Relaxed structures from a DFT study of interstitial Zr at the 90° Shockley partial in Si (Fd-3m)

They can include metastable forms and reference structures, such as a clean host or a free molecule. Learned potentials proposed many of the starting structures, and made any amorphous part.

The defect in the dipole's cell (Si576Zr, charge +2), relaxed in r2SCAN:
577
Lattice="18.8433 -18.9121 -0.0004 21.0148 18.9121 -0.0003 0 0 15.3992" pbc="T T T"
Si 16.451 -12.996 0.039
Si 23.087 -12.985 0.045
Si 18.668 -12.204 0.038
Si 25.259 -12.145 0.042
Si 11.929 -9.861 0.037
Si 18.635 -9.845 0
Si 14.164 -9.058 -0.001
Si 7.472 -6.651 0.049
Si 9.703 -5.789 0.046
Si 35.366 2.709 0.049
Si 30.7 5.837 0.024
Si 32.944 6.643 0.041
Si 26.245 9.063 0.004
Si 28.483 9.865 0.03
Si 15.177 12.156 0.034
Si 21.758 12.203 0.028
Si 17.351 12.985 0.022
Si 23.971 12.996 0.042
Si 21.015 -16.152 0.087
Si 16.551 -15.352 0.071
Si 9.696 -3.373 0.067
Si 31.88 -2.93 0.071
Si 5.074 -2.749 0.101
Si 38.024 -0.412 0.115
Si 35.804 0.38 0.099
Si 8.642 2.897 0.13
Si 4.346 3.573 0.097
Si 17.265 15.333 0.053
Si 23.881 15.355 0.077
Si 19.441 16.141 0.068
Si 2.493 0.403 0.171
Si 4.747 -0.394 0.251
Si 32.386 -0.691 0.44
Si 9.088 0.619 0.531
Si 11.356 0.627 1.427
Si 34.382 -0.476 1.743
Si 15.737 -0.4 1.698
Si 24.665 0.402 1.736
Si 19.89 -3.552 1.84
Si 13.146 -3.477 1.826
Si 15.445 -2.746 1.826
Si 22.127 -2.742 1.837
Si 22.401 -0.392 1.776
Si 28.902 -0.448 1.781
Si 17.998 0.391 1.766
Si 18.273 2.74 1.825
Si 24.944 2.75 1.842
Si 11.77 2.909 1.788
Si 20.507 3.548 1.84
Si 27.236 3.498 1.849
Si 13.983 3.595 1.809
Si 14.046 5.934 1.849
Si 15.266 -9.879 1.928
Si 21.949 -9.839 1.923
Si 28.516 -9.796 1.875
Si 17.505 -9.082 1.919
Si 24.147 -9.026 1.917
Si 30.731 -6.782 1.871
Si 17.544 -6.712 1.881
Si 24.173 -6.678 1.884
Si 13.081 -5.859 1.88
Si 19.78 -5.914 1.876
Si 26.383 -5.895 1.869
Si 26.463 -3.547 1.85
Si 28.686 -2.81 1.871
Si 20.619 5.907 1.875
Si 27.313 5.876 1.894
Si 16.253 6.697 1.872
Si 22.85 6.701 1.886
Si 9.681 6.8 1.866
Si 16.279 9.04 1.91
Si 22.891 9.063 1.919
Si 11.896 9.813 1.871
Si 18.474 9.849 1.916
Si 25.121 9.85 1.932
Si 18.444 12.203 1.949
Si 17.714 -16.158 1.98
Si 19.906 -15.348 2.006
Si 19.788 -12.993 1.965
Si 15.275 -12.27 1.956
Si 21.987 -12.194 1.964
Si 10.806 -9.029 1.954
Si 10.824 -6.623 1.958
Si 32.92 -6.016 1.976
Si 6.316 -5.885 1.979
Si 32.892 -3.693 2.023
Si 6.249 -3.513 2.015
Si 35.009 -2.761 1.968
Si 8.469 -2.65 2.028
Si 39.045 0.4 2.048
Si 31.676 2.661 2.008
Si 5.438 2.767 2.033
Si 34.097 3.356 1.967
Si 7.565 3.662 2.042
Si 34.045 5.797 1.985
Si 7.504 5.993 1.972
Si 29.568 6.642 1.95
Si 29.597 9.045 1.956
Si 25.106 12.219 1.963
Si 20.645 12.987 1.958
Si 20.555 15.339 1.985
Si 22.746 16.143 2.01
Si 1.435 -0.41 2.093
Si 31.133 0.294 2.124
Si 5.808 0.421 2.202
Si 8.088 -0.312 2.39
Si 12.372 -0.307 3.421
Si 14.664 0.402 3.598
Si 12.025 -2.649 3.743
Si 19.071 -0.406 3.697
Si 25.585 -0.401 3.719
Si 21.324 0.405 3.709
Si 27.8 0.371 3.657
Si 14.989 2.746 3.726
Si 10.77 3.759 3.738
Si 18.626 -9.854 3.848
Si 25.22 -9.825 3.846
Si 14.157 -9.062 3.846
Si 20.844 -9.059 3.842
Si 27.417 -9.052 3.803
Si 14.191 -6.677 3.808
Si 20.871 -6.702 3.806
Si 27.416 -6.733 3.793
Si 29.636 -6.067 3.792
Si 16.445 -5.912 3.8
Si 23.085 -5.897 3.803
Si 29.638 -3.763 3.784
Si 16.545 -3.547 3.757
Si 23.177 -3.544 3.77
Si 18.806 -2.758 3.76
Si 25.393 -2.753 3.764
Zr 33.334 1.07 3.837
Si 28.272 2.693 3.821
Si 21.589 2.756 3.764
Si 17.211 3.534 3.753
Si 23.845 3.551 3.773
Si 17.316 5.89 3.792
Si 23.953 5.913 3.808
Si 10.775 6.065 3.779
Si 12.993 6.743 3.778
Si 19.529 6.696 3.803
Si 26.204 6.687 3.824
Si 12.996 9.064 3.798
Si 19.566 9.055 3.837
Si 15.199 9.822 3.843
Si 21.781 9.846 3.849
Si 21.01 -16.158 3.941
Si 16.626 -15.355 3.917
Si 16.441 -12.997 3.886
Si 23.08 -12.993 3.895
Si 18.666 -12.214 3.884
Si 25.252 -12.159 3.891
Si 11.918 -9.856 3.875
Si 7.473 -6.653 3.898
Si 9.704 -5.79 3.895
Si 9.698 -3.374 3.916
Si 31.773 -2.911 3.948
Si 30.591 3.439 3.948
Si 4.342 3.567 3.947
Si 30.668 5.845 3.911
Si 32.916 6.649 3.89
Si 26.244 9.065 3.854
Si 28.483 9.862 3.883
Si 15.175 12.153 3.891
Si 21.757 12.205 3.882
Si 17.339 13.003 3.874
Si 23.971 12.995 3.893
Si 17.247 15.365 3.902
Si 23.879 15.353 3.93
Si 19.442 16.112 3.923
Si 5.073 -2.75 3.952
Si 37.982 -0.453 3.96
Si 2.489 0.399 4.027
Si 35.425 2.777 3.952
Si 8.645 2.898 3.979
Si 4.746 -0.395 4.104
Si 35.719 0.286 4.053
Si 31.146 -0.676 4.37
Si 9.094 0.62 4.379
Si 11.361 0.628 5.275
Si 28.943 -0.637 5.405
Si 15.738 -0.4 5.549
Si 17.999 0.389 5.618
Si 24.571 0.421 5.649
Si 11.771 2.91 5.637
Si 28.517 -9.795 5.725
Si 30.735 -6.787 5.727
Si 17.549 -6.702 5.731
Si 24.147 -6.705 5.732
Si 13.082 -5.86 5.729
Si 19.782 -5.91 5.728
Si 26.353 -5.942 5.715
Si 19.884 -3.551 5.694
Si 26.395 -3.608 5.692
Si 13.147 -3.478 5.675
Si 28.609 -2.934 5.683
Si 15.446 -2.747 5.676
Si 22.117 -2.743 5.695
Si 22.342 -0.39 5.661
Si 18.274 2.738 5.675
Si 24.913 2.762 5.714
Si 20.507 3.547 5.693
Si 27.197 3.528 5.743
Si 13.985 3.595 5.659
Si 14.046 5.934 5.699
Si 20.619 5.906 5.724
Si 16.253 6.695 5.722
Si 22.85 6.7 5.738
Si 9.684 6.8 5.716
Si 11.902 9.808 5.726
Si 13.065 -13.014 5.814
Si 19.778 -13 5.817
Si 15.305 -12.226 5.81
Si 21.977 -12.205 5.813
Si 21.936 -9.852 5.773
Si 15.282 -9.85 5.775
Si 17.517 -9.067 5.768
Si 10.806 -9.031 5.806
Si 24.133 -9.047 5.767
Si 10.825 -6.624 5.807
Si 32.915 -5.979 5.809
Si 6.319 -5.886 5.829
Si 34.998 -2.759 5.846
Si 34.156 3.51 5.847
Si 27.299 5.896 5.762
Si 7.505 5.994 5.822
Si 29.558 6.654 5.83
Si 16.279 9.038 5.761
Si 22.893 9.062 5.769
Si 29.594 9.052 5.816
Si 18.472 9.852 5.763
Si 25.122 9.85 5.784
Si 18.439 12.209 5.795
Si 25.108 12.219 5.813
Si 20.641 12.991 5.811
Si 17.701 -16.162 5.871
Si 19.898 -15.354 5.858
Si 32.862 -3.637 5.873
Si 6.252 -3.515 5.863
Si 8.472 -2.65 5.876
Si 1.402 -0.411 5.93
Si 38.99 0.392 5.914
Si 31.886 2.704 5.874
Si 5.441 2.768 5.882
Si 7.568 3.663 5.891
Si 20.549 15.345 5.857
Si 22.742 16.145 5.86
Si 5.819 0.422 6.046
Si 34.602 -0.418 6.058
Si 8.095 -0.312 6.237
Si 32.26 0.312 6.255
Si 12.373 -0.307 7.272
Si 27.992 0.32 7.38
Si 25.704 -0.403 7.506
Si 14.666 0.403 7.45
Si 27.417 -6.734 7.643
Si 29.638 -6.061 7.643
Si 29.64 -3.757 7.622
Si 16.544 -3.545 7.61
Si 23.183 -3.538 7.622
Si 18.803 -2.757 7.616
Si 25.404 -2.749 7.61
Si 12.026 -2.649 7.592
Si 19.053 -0.405 7.564
Si 21.295 0.41 7.588
Si 14.988 2.748 7.577
Si 28.352 2.664 7.624
Si 21.578 2.76 7.624
Si 17.211 3.531 7.604
Si 23.832 3.56 7.642
Si 10.769 3.758 7.588
Si 17.317 5.886 7.641
Si 10.774 6.064 7.63
Si 12.993 6.739 7.63
Si 16.449 -12.992 7.741
Si 23.08 -12.993 7.744
Si 18.666 -12.206 7.736
Si 25.252 -12.159 7.74
Si 11.924 -9.85 7.728
Si 18.631 -9.847 7.699
Si 25.22 -9.826 7.696
Si 14.164 -9.054 7.698
Si 20.847 -9.055 7.693
Si 27.418 -9.053 7.654
Si 14.194 -6.672 7.659
Si 20.875 -6.697 7.658
Si 16.447 -5.908 7.651
Si 23.089 -5.894 7.654
Si 9.706 -5.79 7.745
Si 30.702 5.811 7.749
Si 23.948 5.92 7.667
Si 19.529 6.695 7.652
Si 26.197 6.698 7.689
Si 12.997 9.059 7.652
Si 19.567 9.054 7.682
Si 26.243 9.073 7.712
Si 15.194 9.832 7.684
Si 21.782 9.845 7.697
Si 28.482 9.869 7.74
Si 15.166 12.169 7.728
Si 21.759 12.203 7.729
Si 17.34 12.998 7.725
Si 23.972 12.996 7.74
Si 21.012 -16.156 7.79
Si 16.548 -15.35 7.773
Si 7.473 -6.648 7.752
Si 9.699 -3.373 7.766
Si 31.774 -2.898 7.816
Si 5.077 -2.749 7.797
Si 37.932 -0.408 7.848
Si 35.346 2.752 7.79
Si 8.644 2.897 7.83
Si 30.683 3.391 7.803
Si 4.344 3.568 7.795
Si 32.937 6.661 7.75
Si 17.248 15.353 7.772
Si 23.884 15.355 7.777
Si 19.426 16.15 7.78
Si 4.748 -0.394 7.937
Si 2.493 0.401 7.853
Si 35.668 0.411 7.941
Si 9.094 0.62 8.229
Si 31.286 -0.638 8.267
Si 11.359 0.627 9.126
Si 29.035 -0.62 9.214
Si 15.733 -0.4 9.406
Si 26.423 -3.591 9.537
Si 13.147 -3.477 9.527
Si 19.893 -3.545 9.545
Si 28.641 -2.909 9.526
Si 15.446 -2.746 9.529
Si 22.128 -2.738 9.545
Si 22.401 -0.389 9.492
Si 17.992 0.391 9.482
Si 24.663 0.406 9.459
Si 18.269 2.74 9.531
Si 24.953 2.753 9.548
Si 11.77 2.91 9.488
Si 13.983 3.597 9.511
Si 20.5 3.551 9.55
Si 15.292 -9.838 9.628
Si 21.944 -9.845 9.623
Si 28.516 -9.798 9.577
Si 17.524 -9.056 9.62
Si 24.14 -9.039 9.617
Si 30.735 -6.789 9.578
Si 17.556 -6.694 9.582
Si 24.159 -6.696 9.582
Si 13.083 -5.858 9.581
Si 19.789 -5.904 9.579
Si 26.365 -5.928 9.565
Si 27.252 3.495 9.563
Si 14.044 5.937 9.553
Si 20.615 5.909 9.577
Si 27.322 5.873 9.597
Si 16.252 6.696 9.567
Si 22.845 6.704 9.593
Si 9.681 6.798 9.567
Si 16.28 9.038 9.6
Si 22.89 9.065 9.622
Si 11.899 9.807 9.577
Si 18.475 9.846 9.609
Si 25.119 9.857 9.637
Si 18.449 12.2 9.64
Si 17.7 -16.145 9.7
Si 19.896 -15.347 9.703
Si 13.087 -13.008 9.676
Si 19.786 -12.993 9.665
Si 15.316 -12.208 9.662
Si 21.984 -12.198 9.663
Si 10.81 -9.026 9.657
Si 10.826 -6.622 9.659
Si 32.916 -5.989 9.66
Si 6.317 -5.88 9.679
Si 32.867 -3.656 9.727
Si 6.25 -3.51 9.713
Si 34.998 -2.768 9.708
Si 8.471 -2.65 9.726
Si 39.06 0.412 9.735
Si 31.958 2.657 9.73
Si 5.437 2.767 9.732
Si 34.173 3.536 9.7
Si 7.565 3.662 9.741
Si 7.503 5.993 9.672
Si 29.582 6.635 9.668
Si 29.604 9.04 9.659
Si 25.106 12.224 9.664
Si 20.646 12.993 9.655
Si 20.555 15.347 9.69
Si 22.747 16.148 9.703
Si 1.441 -0.404 9.768
Si 34.626 -0.426 9.865
Si 5.811 0.421 9.892
Si 8.09 -0.312 10.085
Si 32.351 0.321 10.082
Si 12.367 -0.308 11.123
Si 28.059 0.324 11.22
Si 14.657 0.402 11.302
Si 12.024 -2.651 11.444
Si 19.084 -0.404 11.409
Si 25.762 -0.396 11.352
Si 21.344 0.405 11.427
Si 14.985 2.747 11.428
Si 10.768 3.76 11.439
Si 18.64 -9.838 11.549
Si 25.223 -9.822 11.547
Si 14.168 -9.048 11.549
Si 20.855 -9.046 11.544
Si 27.42 -9.046 11.505
Si 14.197 -6.668 11.511
Si 20.885 -6.689 11.508
Si 27.425 -6.726 11.493
Si 29.644 -6.049 11.494
Si 16.451 -5.904 11.502
Si 23.1 -5.885 11.504
Si 29.658 -3.744 11.471
Si 16.55 -3.541 11.46
Si 23.203 -3.529 11.47
Si 18.812 -2.754 11.467
Si 25.427 -2.737 11.456
Si 28.39 2.669 11.472
Si 21.595 2.758 11.467
Si 17.206 3.537 11.456
Si 23.853 3.549 11.475
Si 17.313 5.893 11.491
Si 23.957 5.912 11.509
Si 10.773 6.065 11.481
Si 12.99 6.747 11.483
Si 19.526 6.698 11.503
Si 26.208 6.686 11.522
Si 12.994 9.07 11.508
Si 19.566 9.054 11.533
Si 15.2 9.817 11.529
Si 21.78 9.849 11.548
Si 21.007 -16.153 11.638
Si 16.569 -15.339 11.619
Si 16.464 -12.982 11.588
Si 23.081 -12.99 11.595
Si 18.677 -12.197 11.585
Si 25.253 -12.156 11.592
Si 11.928 -9.845 11.581
Si 7.473 -6.65 11.597
Si 9.705 -5.792 11.597
Si 9.697 -3.375 11.617
Si 5.074 -2.747 11.648
Si 35.38 2.762 11.615
Si 30.723 3.39 11.617
Si 4.339 3.57 11.646
Si 30.715 5.806 11.598
Si 32.945 6.672 11.596
Si 26.247 9.065 11.554
Si 28.485 9.866 11.579
Si 15.185 12.145 11.565
Si 21.758 12.206 11.578
Si 17.356 12.983 11.57
Si 23.97 12.999 11.592
Si 17.276 15.331 11.604
Si 23.881 15.357 11.626
Si 19.447 16.148 11.615
Si 31.797 -2.904 11.671
Si 38.028 -0.401 11.658
Si 2.5 0.405 11.707
Si 35.812 0.423 11.656
Si 8.642 2.899 11.679
Si 4.751 -0.391 11.792
Si 31.375 -0.629 12.089
Si 9.086 0.62 12.08
Si 11.353 0.627 12.976
Si 29.131 -0.599 13.062
Si 15.736 -0.4 13.25
Si 22.436 -0.388 13.347
Si 17.998 0.391 13.319
Si 24.714 0.403 13.315
Si 11.768 2.909 13.338
Si 28.518 -9.789 13.428
Si 30.737 -6.758 13.439
Si 17.56 -6.691 13.432
Si 24.169 -6.687 13.433
Si 13.083 -5.86 13.432
Si 19.794 -5.9 13.429
Si 26.377 -5.914 13.415
Si 26.445 -3.576 13.386
Si 13.146 -3.478 13.378
Si 19.904 -3.542 13.395
Si 28.659 -2.872 13.368
Si 15.445 -2.746 13.377
Si 22.143 -2.734 13.394
Si 18.273 2.741 13.375
Si 24.958 2.753 13.394
Si 20.507 3.549 13.391
Si 27.248 3.5 13.39
Si 13.981 3.595 13.36
Si 14.044 5.934 13.4
Si 20.618 5.908 13.424
Si 27.321 5.877 13.441
Si 16.25 6.699 13.421
Si 22.85 6.7 13.436
Si 9.682 6.805 13.419
Si 11.896 9.83 13.434
Si 13.103 -13.007 13.517
Si 19.786 -12.992 13.517
Si 15.326 -12.202 13.507
Si 21.984 -12.195 13.515
Si 15.297 -9.834 13.477
Si 21.947 -9.841 13.474
Si 17.528 -9.053 13.469
Si 10.811 -9.032 13.51
Si 24.144 -9.031 13.468
Si 10.827 -6.625 13.512
Si 32.941 -6.021 13.495
Si 6.317 -5.884 13.527
Si 32.921 -3.705 13.541
Si 35.036 -2.775 13.524
Si 34.201 3.541 13.532
Si 7.505 5.997 13.523
Si 29.574 6.652 13.494
Si 16.278 9.041 13.457
Si 29.6 9.05 13.504
Si 22.892 9.062 13.468
Si 18.475 9.844 13.463
Si 25.121 9.85 13.481
Si 18.449 12.195 13.494
Si 25.106 12.22 13.512
Si 20.645 12.993 13.506
Si 20.554 15.347 13.538
Si 17.699 -16.148 13.551
Si 19.894 -15.347 13.558
Si 6.249 -3.513 13.562
Si 8.468 -2.65 13.576
Si 1.446 -0.401 13.625
Si 34.812 -0.407 13.561
Si 39.068 0.41 13.591
Si 31.996 2.67 13.553
Si 5.438 2.77 13.581
Si 7.565 3.665 13.592
Si 22.746 16.149 13.556
Si 5.808 0.423 13.748
Si 32.594 0.365 13.768
Si 8.086 -0.312 13.939
Si 12.368 -0.307 14.971
Si 28.158 0.333 15.095
Si 14.661 0.403 15.148
Si 19.074 -0.405 15.249
Si 25.82 -0.4 15.22
Si 27.447 -6.692 15.346
Si 29.682 -3.628 15.336
Si 16.547 -3.545 15.308
Si 23.212 -3.527 15.322
Si 18.808 -2.756 15.311
Si 25.443 -2.736 15.31
Si 12.023 -2.649 15.293
Si 21.328 0.406 15.258
Si 14.988 2.747 15.275
Si 28.368 2.688 15.309
Si 21.592 2.758 15.313
Si 17.21 3.536 15.302
Si 23.851 3.55 15.319
Si 10.768 3.758 15.288
Si 17.315 5.892 15.341
Si 10.774 6.063 15.329
Si 12.992 6.741 15.329
Si 25.234 -9.807 15.397
Si 20.852 -9.049 15.394
Si 27.432 -9.022 15.356
Si 14.195 -6.675 15.361
Si 20.885 -6.69 15.358
Si 29.66 -5.963 15.354
Si 16.448 -5.909 15.351
Si 23.102 -5.883 15.353
Si 30.674 3.438 15.383
Si 23.955 5.912 15.357
Si 19.529 6.696 15.353
Si 26.206 6.684 15.369
Si 12.997 9.062 15.35
Si 19.567 9.054 15.386
Si 15.198 9.825 15.389
Si 21.781 9.845 15.396
